DFT results

[r²SCAN] SrMgSi (strontium magnesium silicide) (Pnma, no. 62), absolute temperature 600 K: frequency at which the normalised accumulated lattice thermal conductivity reaches 50% = 52 cm-1, frequency at which the normalised accumulated lattice thermal conductivity reaches 90% = 165 cm-1
[r2SCAN with spin–orbit coupling] ordered HgSn0.5Si0.5As2 (I-4, no. 82) (remark: The undoped crystal's own electrons and holes change the coefficient by 10 μV/K or more up to 10¹⁹ per cm³ at 300 K, up to 10²⁰ at 600 K and up to 10²⁰ at 900 K, and the second set's often at heavier doping and lower temperature too. Those values, of which some even have their sign reversed, hang on the gap, and on giving electrons and holes the same relaxation time. r2SCAN usually makes a gap too narrow): a-axis electrical conductivity per relaxation time σ/τ of the undoped material at 300 K = 0.54 ×10¹⁸ per Ω m s, a-axis electrical conductivity per relaxation time σ/τ of the undoped material at 600 K = 1.6 ×10¹⁸ per Ω m s, a-axis electrical conductivity per relaxation time σ/τ of the undoped material at 900 K = 3.0 ×10¹⁸ per Ω m s, σ_c/τ (undoped, 300 K) = 0.78 ×10¹⁸ per Ω m s, σ_c/τ (undoped, 600 K) = 1.9 ×10¹⁸ per Ω m s, σ_c/τ (undoped, 900 K) = 3.3 ×10¹⁸ per Ω m s
[r2SCAN+rVV10] Hg2CdTe3 (Cc): density of states at the Fermi energy including spin-orbit interaction = 0.008 per eV per atom
[r²SCAN] Han purple (BaCuSi2O6) (I4/mmm, no. 139): per cent change in a-axis length for a unit-cell volume change of 1 per cent = 0.16, percent expansion of the c axis for 1% volume expansion = 0.69